Computed values

1. CdZn₃S₄ (P4̄3m): r²SCAN specific heat c at T = 300 K 0.418 J g⁻¹ K⁻¹
2. Cd₃BeSe₄ (P4̄3m), free carriers (electrons): HSE06 with spin–orbit coupling highest power factor normalised by the relaxation time at 300 K 1.5 ×10¹⁰ W/(m K² s), highest power factor normalised by the relaxation time at 600 K 4.2 ×10¹⁰ W/(m K² s), highest power factor normalised by the relaxation time at 900 K 7.6 ×10¹⁰ W/(m K² s)